Calculated properties

compound; symmetry; theory; result
tetragonal Y4ZnAl; P4/mmm; r²SCAN; "Zn-site V_zz 0.49 ×10²¹ V/m²; EFG asymmetry (Zn) 0.32; abs(C_Q) for Zn 1.45 MHz; highest Zn NQR frequency 0.427 MHz; Al-site V_zz -1.28 ×10²¹ V/m²; EFG asymmetry (Al) 0.04"
Ti4HgCdN2; P-6m2; r²SCAN; "Hg-site V_zz -50.1 ×10²¹ V/m²; EFG asymmetry (Hg) 0.00; abs(C_Q) for Hg 469 MHz; highest Hg NQR frequency 234 MHz"